Relaxed structures from a DFT study of N on O's site near the interface of amorphous HfO2 on amorphous InGa3Zn2O8

They can include metastable forms and reference structures, such as a clean host or a free molecule. Learned potentials proposed many of the starting structures, and made any amorphous part.

A periodic cell (Ga30Hf40In10NO159Zn20, charge +2, net moment 1 μB), relaxed in HSE06:
260
Lattice="11 0 0 0 11 0 0 0 25.96" pbc="T T T"
O 6.399 8.34 0
Ga 0.882 4.886 0.193
O 0.63 1.402 0.401
Ga 1.876 9.324 0.57
O 4.429 10.94 0.63
O 4.563 5.728 0.74
O 0.65 7.978 0.744
O 10.31 5.832 0.922
O 3.523 8.454 0.906
Zn 4.879 1.848 0.97
In 9.681 2.438 1
O 7.732 9.952 1.338
O 1.897 5.587 1.629
O 7.261 5.841 1.7
Zn 7.334 0.835 1.774
Zn 7.168 7.948 1.802
In 9.81 9.82 1.837
O 1.044 10.363 1.878
Ga 1.443 1.329 2.119
O 3.231 1.969 2.058
O 6.288 2.613 2.141
Zn 5.806 4.556 2.101
Ga 4.607 9.784 2.104
Zn 2.755 3.848 2.307
Ga 0.547 6.808 2.259
O 9.132 7.768 2.318
O 9.399 0.88 2.414
In 3.524 6.815 2.44
O 0.871 3.168 2.479
O 8.934 3.69 2.473
Ga 8.974 5.558 2.553
O 5.354 8.11 2.802
O 5.818 0.071 3.006
O 1.75 7.886 3.143
O 4.191 4.798 3.273
O 3.374 10.201 3.398
O 10.676 5.784 3.526
Zn 7.64 2.874 3.649
Zn 4.088 1.041 3.674
Ga 1.53 9.717 3.657
O 10.327 9.649 3.935
O 1.199 0.786 3.99
Ga 0.416 4.159 3.988
O 8.258 6.026 4.289
In 10.105 0.804 4.431
In 9.108 7.944 4.485
Ga 6.769 10.686 4.516
O 3.746 6.949 4.65
Ga 5.594 7.89 4.67
O 7.193 8.935 4.661
O 8.028 1.04 4.866
O 10.34 2.986 4.926
O 3.658 2.118 5.149
O 6.71 3.589 5.13
O 1.855 4.67 5.101
Ga 3.673 5.07 5.061
O 1.72 9.39 5.481
Ga 7.346 5.207 5.646
O 6.04 6.48 5.721
Ga 2.914 8.101 5.821
O 5.811 0.376 5.937
In 1.932 1.313 5.94
Zn 5.107 2.872 6.167
O 4.664 8.792 6.244
O 10.832 0.203 6.383
O 9.805 7.833 6.421
Zn 0.162 9.171 6.599
Ga 7.386 1.322 6.686
Ga 10.355 3.405 6.706
O 4.238 4.549 6.727
Zn 1.657 5.202 7.059
Ga 4.711 10.473 7.09
O 0.982 2.628 7.232
O 10.73 5.096 7.233
O 2.176 7.207 7.206
O 2.998 0.104 7.298
O 8.108 5.242 7.347
O 8.997 2.341 7.38
Zn 5.763 7.293 7.398
Ga 9.508 6.46 7.597
O 8.103 10.794 7.588
O 6.321 2.433 7.656
Ga 9.752 0.577 7.786
O 7.236 7.869 8.444
O 0.598 9.441 8.521
Ga 4.322 4.537 8.693
O 5.578 10.6 8.71
O 2.479 5.062 8.825
O 4.608 6.644 8.8
Ga 2.161 10.387 8.779
In 7.687 3.645 8.883
Ga 2.926 7.281 8.897
Ga 7.204 9.639 8.895
Zn 0.843 2.163 9.038
O 4.058 2.76 9.227
O 10.007 7.057 9.332
O 3.377 9.139 9.335
O 10.255 1.003 9.449
Zn 5.601 1.564 9.43
O 6.054 4.749 9.517
Ga 0.323 8.254 9.89
O 1.863 0.719 9.964
O 7.414 1.93 10.166
In 6.255 6.729 10.218
O 1.69 7.039 10.236
O 9.107 4.276 10.302
O 8.411 10.056 10.281
Ga 1.605 5.095 10.511
Ga 8.774 0.841 10.565
O 0.99 3.268 10.558
Ga 4.544 9.914 10.646
O 6.124 8.887 10.671
Ga 9.439 6.007 10.792
In 3.049 2.268 10.969
O 4.652 0.766 11.106
O 3.153 4.441 11.388
O 8.059 7.056 11.371
Zn 0.636 0.217 11.501
O 0.631 9.238 11.453
O 0.039 5.537 11.661
Ga 7.875 8.92 11.686
In 10.321 3.291 11.848
O 5.229 6.681 12.037
O 9.878 1.201 12.07
O 3.66 9.354 12.204
Ga 3.879 5.613 12.504
O 2.06 1.09 12.637
Ga 1.234 8.176 12.825
Zn 5.417 1.338 12.884
O 9.153 9.33 12.912
O 2.366 6.686 13.021
Zn 5.126 8.371 12.99
O 6.578 9.838 12.974
N 6.892 0.135 13.076
O 1.085 3.646 13.385
O 9.348 4.309 13.415
Zn 8.875 0.134 13.508
O 4.367 2.78 13.534
Zn 2.918 10.454 13.532
O 10.799 7.38 13.673
Hf 0.14 5.41 13.836
Hf 2.392 2.369 14.218
O 4.236 5.428 14.336
Zn 9.284 8.281 14.471
O 2.079 8.771 14.472
O 4.914 8.131 14.932
O 3.394 0.546 15.019
Hf 3.14 7.034 14.973
O 6.722 2.616 15.103
O 0.515 10.613 15.132
Hf 5.131 3.89 15.281
Hf 8.458 4.115 15.272
O 1.552 5.738 15.351
O 8.824 10.842 15.444
O 9.208 2.28 15.491
O 6.766 5.222 15.628
O 9.948 5.481 15.562
O 1.084 2.126 15.733
O 5.991 10.715 15.72
O 3.293 3.224 15.908
O 8.069 8.069 15.95
Hf 10.52 0.916 16.242
Hf 7.485 1.096 16.218
Hf 6.21 8.764 16.366
Hf 1.211 9.307 16.406
O 10.817 7.819 16.689
Hf 4.262 0.31 16.756
O 2.709 7.778 16.805
Hf 0.38 5.844 16.991
O 10.931 3.873 17.3
O 5.298 3.998 17.326
Hf 1.836 3.012 17.398
O 8.235 4.013 17.416
O 10.528 10.164 17.492
O 5.551 7.174 17.572
O 2.481 10.427 17.606
O 5.95 1.228 17.71
Hf 9.107 8.426 17.742
Hf 6.75 5.471 17.782
O 4.889 9.646 17.783
O 8.889 1.252 17.879
O 2.109 4.974 17.936
O 7.528 9.724 17.996
O 0.39 1.566 18.175
O 3.382 1.789 18.172
Hf 3.753 7.97 18.535
Hf 9.67 3.094 18.599
O 8.294 6.742 18.578
Hf 5.299 2.842 18.99
O 10.852 6.008 18.951
O 1.782 7.721 19.239
Hf 10.152 0.058 19.297
Hf 6.618 0.009 19.469
Hf 2.87 0.284 19.579
O 6.186 4.685 19.592
O 3.853 6.281 19.626
O 10.039 8.734 19.567
O 7.042 2.129 19.862
Hf 1.732 5.649 19.867
O 8.944 4.311 20.031
O 4.792 0.921 20.11
O 0.929 3.776 20.126
O 3.619 9.43 20.075
O 0.977 10.624 20.098
O 8.412 10.827 20.339
O 10.012 1.843 20.372
Hf 9.427 6.281 20.371
O 4.163 3.415 20.533
Hf 0.824 8.677 20.718
O 6.256 9.74 21.049
O 2.386 1.548 21.128
Hf 4.663 5.296 21.262
Hf 7.625 3.405 21.367
O 0.29 6.739 21.358
O 8.194 7.599 21.361
Hf 0.589 2.359 21.464
O 2.61 5.611 21.73
Hf 4.464 9.032 21.945
Hf 8.209 9.549 21.92
O 5.328 7.166 22.01
O 10.345 9.544 22.007
Hf 4.216 2.027 22.125
O 6.514 4.879 22.107
O 2.349 8.42 22.13
O 8.964 5.368 22.263
O 6.215 2.184 22.504
O 4.209 10.959 22.546
Hf 7.251 6.621 22.931
O 8.685 2.778 22.969
O 4.162 3.987 22.964
O 0.46 3.5 23.095
Hf 1.691 6.746 23.126
O 0.481 0.956 23.255
O 7.286 8.632 23.542
O 8.742 10.713 23.571
Hf 10.748 10.189 23.846
Hf 9.648 4.378 23.9
O 0.361 8.21 23.961
O 3.189 1.717 24.062
O 4.338 8.918 24.054
Hf 7.126 2.155 24.396
O 3.18 6.368 24.411
O 0.351 5.787 24.485
O 5.867 5.948 24.504
O 6.109 0.283 24.616
O 8.636 6.368 24.573
Hf 3.943 10.849 24.588
Hf 1.278 2.223 24.662
Hf 4.184 4.491 24.857
O 1.943 10.288 24.978
O 8.102 3.827 25.15
Hf 7.537 9.968 25.195
O 5.463 2.988 25.383
Hf 10.233 7.353 25.395
Hf 4.724 7.454 25.396
O 10.715 3.513 25.518
O 2.365 3.839 25.535
O 9.657 9.379 25.562
Zn 7.298 5.44 25.808
O 8.208 1.2 25.874

A periodic cell (Ga30Hf40In10NO159Zn20, charge +1), relaxed in HSE06:
260
Lattice="11 0 0 0 11 0 0 0 25.96" pbc="T T T"
O 6.298 8.378 0.005
Ga 0.856 4.83 0.216
O 0.639 1.344 0.375
Ga 1.833 9.347 0.558
O 4.524 5.75 0.73
O 4.321 10.998 0.664
O 0.552 8.05 0.807
O 3.482 8.472 0.907
Zn 4.779 1.907 0.983
O 10.288 5.838 0.957
In 9.715 2.458 1.083
O 7.712 9.962 1.312
Zn 7.292 0.855 1.715
O 1.859 5.523 1.671
O 7.208 5.88 1.713
Zn 7.099 7.981 1.784
In 9.8 9.828 1.811
O 1.067 10.38 1.922
Ga 1.432 1.329 2.1
Zn 5.732 4.601 2.083
Ga 4.539 9.801 2.102
O 3.182 2.063 2.174
O 6.223 2.646 2.163
Ga 0.549 6.791 2.259
O 9.057 7.803 2.329
O 9.36 0.874 2.438
O 0.617 3.075 2.354
In 3.507 6.795 2.448
Ga 8.922 5.63 2.54
O 8.91 3.743 2.554
Zn 2.671 3.879 2.696
O 5.265 8.111 2.866
O 5.817 0.085 3.015
O 1.765 7.872 3.134
O 4.271 4.953 3.381
O 10.628 5.828 3.548
O 3.377 10.219 3.465
Zn 7.553 2.922 3.637
Zn 4.104 1.068 3.692
Ga 1.548 9.686 3.691
Ga 0.22 4.111 3.857
O 10.34 9.678 3.943
O 1.218 0.819 4.02
O 8.222 6.087 4.307
In 10.137 0.849 4.434
In 9.086 8 4.465
Ga 6.807 10.717 4.501
O 1.947 4.306 4.572
Ga 5.522 7.904 4.712
O 7.148 8.947 4.693
O 8.094 1.04 4.926
O 3.563 6.958 4.884
O 10.314 3.022 5.018
O 6.696 3.602 5.179
Ga 3.507 5.109 5.162
O 3.774 2.027 5.28
O 1.678 9.359 5.542
Ga 7.307 5.242 5.622
O 5.986 6.497 5.764
In 1.961 1.322 5.942
O 5.984 0.352 6.02
Ga 2.859 8.125 6.091
Zn 5.132 2.978 6.235
O 4.667 8.784 6.327
O 10.881 0.355 6.433
O 9.766 7.984 6.419
Zn 0.087 9.36 6.634
Ga 7.576 1.278 6.755
Ga 10.503 3.528 6.765
O 4.116 4.61 6.851
Ga 4.816 10.475 7.084
O 10.693 5.269 7.228
O 3.102 0.086 7.319
O 1.029 2.608 7.313
O 8.075 5.251 7.328
Zn 5.725 7.326 7.436
O 9.152 2.442 7.524
Ga 9.254 6.67 7.581
O 6.44 2.428 7.667
O 2.186 7.554 7.695
O 8.394 10.952 7.854
Ga 10.119 0.821 8.043
Zn 1.069 6.018 8.223
O 7.455 7.768 8.264
O 0.542 9.878 8.574
O 5.801 10.527 8.645
Ga 4.32 4.772 8.788
Ga 7.489 9.534 8.814
Ga 2.3 10.437 8.841
Zn 1.91 2.728 8.931
In 7.803 3.652 8.855
O 4.676 6.796 8.969
O 3.912 2.937 9.105
Zn 5.581 1.564 9.16
O 10.312 7.071 9.152
Ga 2.964 7.525 9.435
O 6.115 4.729 9.521
O 2.502 5.584 9.531
O 3.561 9.324 9.605
O 2.153 0.881 9.915
O 10.324 1.169 9.854
Ga 10.865 8.834 9.959
O 9.035 9.603 10.046
In 6.485 6.711 10.195
O 7.501 1.885 10.253
O 9.225 4.251 10.257
O 6.545 9.012 10.544
Ga 8.762 0.556 10.557
Ga 9.708 5.994 10.598
O 1.45 7.915 10.577
O 1.37 3.308 10.688
Ga 4.95 10.016 10.713
O 5.032 0.913 10.926
In 3.374 2.228 11.143
O 8.348 7.058 11.109
Zn 0.835 0.543 11.254
Ga 2.019 5.025 11.363
O 3.703 4.23 11.581
O 0.121 5.454 11.614
Ga 8.06 8.895 11.728
O 0.185 9.703 11.748
In 10.493 3.285 11.767
Zn 6.468 2.05 11.915
O 5.539 6.524 12.013
N 8.422 10.829 12.262
O 4.549 9.42 12.395
Ga 1.134 8.125 12.484
Ga 5.034 4.915 12.602
O 2.712 1.061 12.717
O 10.972 1.478 12.757
O 2.152 6.445 12.78
O 7.342 0.52 12.919
O 5.886 3.369 13.151
Zn 5.73 8.069 13.227
Zn 10.139 10.655 13.246
O 1.283 3.798 13.296
O 10.593 7.444 13.355
O 7.624 8.388 13.418
Zn 3.413 10.347 13.527
O 9.61 4.173 13.564
Hf 0.187 5.514 13.781
Hf 1.686 2.055 14.133
O 2.086 8.691 14.072
O 4.229 5.232 14.273
Zn 8.998 7.625 14.547
Hf 3.139 6.924 14.66
Hf 6.998 0.688 14.889
O 10.968 10.418 14.943
O 4.942 7.775 14.965
O 2.773 0.019 15.209
O 5.271 1.711 15.263
O 8.473 2.102 15.32
Hf 5.062 3.688 15.277
O 1.566 5.766 15.29
O 5.64 10.266 15.425
O 2.937 3.011 15.467
Hf 8.749 4.128 15.521
O 6.893 4.766 15.505
O 9.949 5.838 15.481
O 8.361 10.524 15.596
O 0.583 1.828 15.794
Hf 1.37 9.45 16.039
Hf 9.849 0.739 16.186
O 7.957 7.686 16.201
O 2.671 7.804 16.539
Hf 6.17 8.587 16.473
Hf 4.254 0.276 16.624
O 10.898 8.006 16.676
O 10.892 3.964 16.931
Hf 0.488 6.048 16.979
Hf 1.748 2.961 17.172
O 5.2 3.962 17.235
O 8.393 4.248 17.541
O 5.401 7.069 17.599
O 2.333 10.334 17.618
O 10.229 10.306 17.61
O 5.901 1.047 17.69
Hf 6.755 5.47 17.838
Hf 9.083 8.441 17.79
O 4.81 9.617 17.806
O 9.41 1.728 17.931
O 3.403 1.814 17.901
O 2.045 4.842 17.944
O 7.382 9.526 18.026
Hf 3.577 7.983 18.419
O 0.933 1.762 18.658
O 8.148 6.764 18.692
Hf 9.976 3.576 18.8
O 10.662 5.706 18.84
Hf 5.209 2.712 18.862
O 1.597 7.524 18.989
Hf 10.073 0.397 19.313
Hf 6.445 10.899 19.321
Hf 2.566 0.481 19.396
O 6.092 4.622 19.504
O 3.754 6.341 19.632
O 10.062 8.332 19.575
O 6.879 1.994 19.85
Hf 1.7 5.606 19.882
O 4.552 0.865 20.002
O 3.221 9.37 20.031
O 0.781 10.656 20.131
O 8.771 4.441 20.152
O 8.362 10.748 20.16
O 0.645 3.901 20.267
Hf 9.38 6.415 20.402
O 9.813 2.057 20.5
O 4.128 3.375 20.456
Hf 0.886 8.679 20.561
O 6.122 9.722 20.999
O 2.28 1.602 21.17
Hf 4.668 5.269 21.192
Hf 7.555 3.252 21.287
O 0.35 6.714 21.26
O 8.031 7.643 21.327
Hf 0.495 2.367 21.543
O 2.59 5.533 21.718
Hf 8.105 9.57 21.849
Hf 4.319 9.013 21.857
O 10.266 9.453 21.94
Hf 4.152 1.98 22.041
O 6.563 4.871 22.012
O 5.241 7.149 21.984
O 2.259 8.366 22.129
O 9.059 5.609 22.391
O 6.163 2.129 22.513
O 4.145 10.931 22.517
O 4.18 3.96 22.913
Hf 7.206 6.63 22.924
O 8.625 2.829 22.962
O 0.425 3.511 23.143
Hf 1.607 6.696 23.078
O 0.394 0.946 23.242
O 7.23 8.651 23.522
O 8.68 10.72 23.506
Hf 10.672 10.141 23.752
Hf 9.59 4.406 23.908
O 3.148 1.696 24.035
O 0.314 8.175 23.952
O 4.28 8.908 23.998
Hf 7.075 2.194 24.404
O 3.106 6.353 24.391
O 0.303 5.776 24.526
O 5.795 5.958 24.47
Hf 3.918 10.842 24.56
O 6.065 0.286 24.657
Hf 1.244 2.192 24.659
O 8.536 6.46 24.673
Hf 4.123 4.485 24.794
O 1.925 10.266 24.952
O 8.008 3.894 25.117
Hf 7.497 9.953 25.155
O 5.4 3.002 25.398
Hf 10.197 7.346 25.4
Hf 4.644 7.457 25.35
O 10.654 3.493 25.53
O 2.315 3.824 25.474
O 9.614 9.396 25.516
Zn 7.207 5.488 25.814
O 8.182 1.27 25.884

A periodic cell (Ga30Hf40In10NO159Zn20, net moment 1 μB), relaxed in HSE06:
260
Lattice="11 0 0 0 11 0 0 0 25.96" pbc="T T T"
O 6.26 8.41 0.015
Ga 0.857 4.857 0.171
O 0.636 1.35 0.398
Ga 1.796 9.372 0.564
O 4.503 5.757 0.734
O 4.288 10.994 0.666
O 0.477 8.106 0.849
O 10.268 5.853 0.936
O 3.429 8.467 0.911
Zn 4.764 1.896 0.995
In 9.754 2.442 1.108
O 7.713 9.971 1.297
Zn 7.293 0.854 1.697
O 1.819 5.519 1.655
O 7.177 5.856 1.706
Zn 7.07 7.973 1.78
In 9.782 9.806 1.829
O 1.04 10.38 1.955
Ga 1.405 1.296 2.148
O 6.219 2.622 2.142
Zn 5.701 4.582 2.081
Ga 4.495 9.778 2.093
O 3.153 2.033 2.191
Ga 0.503 6.778 2.259
O 9.007 7.786 2.35
O 0.591 3.03 2.402
In 3.459 6.77 2.449
O 9.348 0.858 2.474
O 8.903 3.731 2.549
Ga 8.89 5.619 2.531
Zn 2.611 3.851 2.697
O 5.212 8.081 2.859
O 5.772 0.052 2.982
O 1.716 7.852 3.141
O 4.22 4.915 3.366
O 10.59 5.796 3.541
O 3.339 10.169 3.475
Zn 7.552 2.875 3.617
Zn 4.046 1.01 3.709
Ga 1.508 9.656 3.731
Ga 0.156 4.074 3.892
O 10.293 9.637 3.975
O 1.17 0.753 4.088
O 8.186 6.051 4.296
In 10.084 0.786 4.503
In 9.042 7.959 4.494
Ga 6.742 10.646 4.466
O 1.89 4.287 4.563
Ga 5.437 7.873 4.709
O 7.087 8.881 4.679
O 8.022 0.955 4.941
O 3.472 6.905 4.878
O 10.247 2.955 5.031
O 6.602 3.568 5.09
Ga 3.455 5.061 5.156
O 3.681 1.955 5.285
Ga 7.218 5.192 5.551
O 1.614 9.304 5.585
O 5.894 6.433 5.713
O 5.868 0.229 5.975
In 1.906 1.234 6.027
Ga 2.762 8.028 6.125
Zn 5.065 2.906 6.168
O 4.573 8.691 6.335
O 9.735 7.896 6.446
O 10.798 0.316 6.558
Zn 0.017 9.314 6.689
Ga 7.44 1.096 6.761
Ga 10.446 3.389 6.798
O 4.065 4.53 6.829
Ga 4.748 10.37 7.117
O 1.042 2.618 7.326
O 10.555 5.137 7.261
O 7.959 5.179 7.262
O 3.037 0.003 7.394
Zn 5.664 7.233 7.411
O 6.316 2.316 7.569
O 9.081 2.326 7.565
Ga 9.133 6.604 7.608
O 2.053 7.419 7.703
O 8.299 10.761 7.788
Ga 9.904 0.651 8.187
O 7.413 7.636 8.211
Zn 0.939 5.879 8.257
O 5.785 10.376 8.615
In 7.685 3.613 8.671
O 0.433 9.791 8.657
Ga 4.207 4.672 8.761
O 4.546 6.663 8.882
Ga 7.467 9.396 8.851
Ga 2.213 10.339 8.907
Zn 1.781 2.649 9.027
Zn 5.462 1.559 9.184
O 3.772 2.877 9.155
O 10.226 6.862 9.192
Ga 2.855 7.386 9.44
O 6.009 4.646 9.535
O 2.381 5.456 9.589
O 3.46 9.172 9.591
O 1.956 0.773 9.982
O 9.894 0.994 10.013
Ga 10.745 8.663 9.99
O 7.158 2.104 10.1
O 8.979 9.257 10.09
In 6.321 6.635 10.184
O 8.883 4.146 10.436
O 6.444 8.815 10.473
O 1.348 7.816 10.601
Ga 9.578 5.847 10.661
Ga 4.885 9.878 10.657
O 4.834 0.7 10.766
O 1.14 3.147 10.768
Ga 8.279 0.956 10.979
Zn 0.461 0.433 11.114
O 8.158 6.824 11.137
In 3.318 1.992 11.213
Ga 1.859 4.809 11.4
Zn 7.29 3.498 11.591
O 3.544 4.014 11.703
O 10.989 5.318 11.694
Ga 7.989 8.755 11.674
O 0.095 9.594 11.848
O 5.1 6.661 11.871
In 10.311 3.137 12.05
N 7.637 10.656 12.191
O 4.574 9.388 12.388
O 8.412 2.091 12.498
Ga 4.743 5.048 12.534
Ga 1.143 8.035 12.491
O 0.032 1.281 12.816
O 2.121 6.319 12.822
O 2.864 0.966 12.951
O 6.238 4.101 12.998
Zn 5.72 8.05 13.191
O 1.286 3.714 13.354
O 10.614 7.405 13.413
O 7.625 8.137 13.354
Zn 10.408 10.414 13.467
Zn 3.483 10.219 13.624
O 9.719 4.204 13.822
Hf 0.267 5.522 13.872
O 2.126 8.625 14.045
Hf 7.377 0.843 14.135
Hf 1.583 1.935 14.113
O 4.308 5.253 14.377
Zn 8.926 7.421 14.55
Hf 3.188 6.936 14.707
O 8.921 10.717 14.688
O 5.712 2.043 14.751
O 4.928 7.95 14.97
Hf 5.735 4.035 15.071
O 0.525 10.781 15.069
O 6.127 10.631 15.296
O 8.47 2.155 15.357
O 1.667 5.696 15.37
O 3.035 2.448 15.523
O 3.297 10.586 15.525
O 7.329 5.071 15.613
O 10.082 5.958 15.619
O 0.416 2.18 15.771
Hf 9.138 4.101 15.819
Hf 9.942 0.852 16.101
Hf 4.587 0.988 16.141
O 7.961 7.91 16.168
Hf 1.583 9.459 16.159
Hf 6.165 8.859 16.441
O 2.716 7.686 16.603
O 0.002 8.115 16.726
O 5.412 3.962 17.055
O 10.958 4.121 17.058
Hf 0.684 6.208 17.085
Hf 1.825 2.99 17.164
O 10.085 10.391 17.498
O 5.942 1.21 17.629
O 5.488 7.185 17.564
O 8.447 4.281 17.731
Hf 6.85 5.618 17.828
Hf 9.132 8.498 17.755
O 9.534 1.843 17.881
O 3.494 1.877 17.903
O 4.932 9.71 17.923
O 7.477 9.688 17.92
O 2.148 10.106 17.896
O 2.173 4.832 18.016
Hf 3.687 8.076 18.444
O 1.049 1.78 18.573
O 8.241 6.847 18.695
Hf 5.275 2.837 18.819
Hf 10.06 3.652 18.911
O 10.757 5.764 18.918
O 1.663 7.515 18.994
Hf 10.075 0.429 19.249
Hf 6.405 10.938 19.225
Hf 2.671 0.499 19.329
O 6.092 4.75 19.448
O 10.137 8.434 19.555
O 3.836 6.442 19.673
O 6.911 2.093 19.812
Hf 1.779 5.624 19.926
O 4.624 0.936 19.997
O 3.262 9.418 20.095
O 8.364 10.809 20.117
O 0.774 10.785 20.178
O 0.733 3.901 20.329
O 8.867 4.526 20.285
O 4.188 3.445 20.445
O 9.876 2.082 20.454
Hf 9.461 6.507 20.454
Hf 0.963 8.772 20.517
O 6.139 9.755 20.933
O 2.364 1.601 21.14
Hf 4.73 5.329 21.193
Hf 7.584 3.282 21.285
O 0.409 6.794 21.275
O 8.058 7.694 21.33
Hf 0.562 2.287 21.532
O 2.655 5.601 21.751
Hf 8.101 9.638 21.806
Hf 4.371 9.057 21.872
O 10.268 9.474 21.937
Hf 4.207 2.013 22.008
O 6.625 4.923 21.996
O 5.282 7.191 22.013
O 2.281 8.444 22.146
O 6.218 2.162 22.516
O 9.125 5.732 22.499
O 4.235 10.971 22.534
O 8.691 2.813 22.918
O 4.23 3.976 22.907
Hf 7.225 6.696 22.954
O 0.477 3.466 23.13
Hf 1.629 6.776 23.077
O 0.425 0.938 23.24
O 7.154 8.735 23.469
O 8.667 10.755 23.49
Hf 10.658 10.154 23.742
Hf 9.668 4.358 23.844
O 3.166 1.715 24.028
O 0.341 8.215 23.979
O 4.258 8.931 24.019
Hf 7.096 2.228 24.413
O 3.092 6.365 24.412
O 0.297 5.796 24.502
O 5.777 5.98 24.47
Hf 3.927 10.867 24.568
O 6.082 0.328 24.706
Hf 1.27 2.176 24.676
Hf 4.133 4.495 24.785
O 8.435 6.688 24.75
O 8.018 3.98 25.005
O 1.925 10.314 24.973
Hf 7.492 9.948 25.135
O 5.415 3.024 25.412
Hf 10.184 7.366 25.392
Hf 4.617 7.467 25.362
O 10.664 3.5 25.528
O 2.32 3.829 25.466
O 9.599 9.428 25.495
Zn 7.214 5.521 25.798
O 8.217 1.348 25.896
